First-principles data

r2SCAN predicts that a regular Al-O bond near the interface of Al2O3 on 4H-SiC(0001) (1.3 Å into the amorphous Al2O3 from interface 1, the Si face, (0001), of 4H-SiC against Al2O3, total charge 0, reaction: Al-O + H2O → Al-OH + H-O) (remark: one path at one site in one model; an end point may not be fully relaxed; r2SCAN's zero-point terms may not suit the hybrids; not checked against measurements) has an energy of the transition state with respect to the neutral site plus free H2O of 0.82 eV.